Compound	Space group	Case	Functional	Result
Ba5(PO4)3F	P63/m	(0001) surface	r2SCAN+rVV10	E_vac − E_CBM (semilocal DFT) -0.55 eV; semilocal ionisation potential IP = E_vac − E_V 5.28 eV
Y₂In₃	P4/mbm	(310) surface	DFT-r2SCAN	work function φ 3.85 eV
Zr3CuO	Cmcm	(130) surface	RPBE	RPBE adsorption energy of H -0.90 eV
Pr₇Nb₈VO₃₂	C2	-	DFT-r2SCAN	ρ 5.97 g/cm^3
Ag₂AlBS₄	I4̄	O interstitial (Oᵢ)	r2SCAN, against HSE06's band edges	energy of the defect's acceptor level (E_VBM = 0) 1.67 eV; depth of the deepest CTL from the closest band edge 1.56 eV
Mg₂CdTeSe₂	P6₃mc	-	r2SCAN+rVV10	formation energy from the elements -1.09 eV atom⁻¹
Sc₃AgGa₂	P3̄m1	-	DFT-r2SCAN	volume 19.2 Å³/atom
CuMg₂AlSe₄	Pmn2₁	-	DFT-r2SCAN	ε_∞ 5.36; wavenumber of the lowest optical phonon at the Γ point 50 1/cm; maximum zone-center phonon frequency with LO-TO splitting 378 1/cm
Rb₂Cd₂O₃	P2₁/c	-	DFT-HSE06	calculated minimum direct energy gap 1.95 eV
Cd₃Te₂S	Cc	pair: S Te	PET-MAD, in a cluster expansion on structures that the potential relaxed and DFT didn't	critical temperature for disordering predicted by a machine-learned interatomic potential's cluster expansion 170 K; temperature of complete disorder from a cluster expansion fitted to a machine-learned potential 170 K; cluster-expansion antisite content at 1000 K based on a machine-learning force field 66.7 %; energy of ordering from the cluster expansion of a machine-learned force field 7 meV atom⁻¹
AcNbO₄	I4₁/a	-	DFT-r2SCAN	bulk modulus B_0 110 GPa
MnFe₄Al₃	P4/mmm	-	DFT-r2SCAN	G 65 GPa; E 166 GPa
Ho₃ONSe₂	C2/m	-	DFT-r2SCAN	volume 20.3 Å³/atom
LaRhSi3	I4mm	(110) surface	DFT-r2SCAN	specific surface energy 1.27 J m⁻²
MgMn2(PO4)2	P-1	-	r2SCAN+U	ρ 3.43 g/cm^3; formation energy ΔE_cp relative to the most competing phases 33 meV atom⁻¹
Sb3O4F	P2/c	-	r2SCAN+rVV10	volume 15.9 Å³/atom